Calculated properties

HgBaS2 (C2/m, no. 12) / PBEsol / density 5.56 g/cm³ / energy above competing phases 94 meV/atom; vs lab value: HgBaS2 (Pmc21): density = 5.92 g/cm³ (measured density)
Sn3Bi3LaSe3S9 (R3c, no. 161) / r2SCAN / density 5.41 g/cm³ / energy above competing phases 66 meV/atom / cohesive energy 3.56 eV/atom
In6MgTe7 (R-3, no. 148) / r2SCAN / density 6.40 g/cm³ / energy above competing phases 97 meV/atom / cohesive energy 2.75 eV/atom / states at Fermi level 0.40 per eV per atom
Ag3PS4 (I-42m, no. 121) / r2SCAN / density 4.62 g/cm³ / energy above competing phases 14 meV/atom / cohesive energy 3.23 eV/atom
Tl3Zr (I4/mmm, no. 139) / r2SCAN+rVV10 / density 12.24 g/cm³ / energy above competing phases 101 meV/atom / cohesive energy 3.26 eV/atom / states at Fermi level 0.394 per eV per atom
VO5S (C2, no. 5) / r2SCAN+U / density 3.45 g/cm³ / energy above competing phases 22 meV/atom; vs lab value: VO5S (α, P4/n): density = 3.36 g/cm³ (powder, X-ray density)
IrAsS (R3m, no. 160) / r2SCAN+D4 / density 9.04 g/cm³ / energy above competing phases 331 meV/atom; vs lab value: IrAsS (pyrite type, Pa-3): density = 10.23 g/cm³ (298 K, X-ray density)
Cs3YBiSb (Pbcm) / r2SCAN / density 4.32 g/cm³ / energy above competing phases 11 meV/atom / cohesive energy 2.62 eV/atom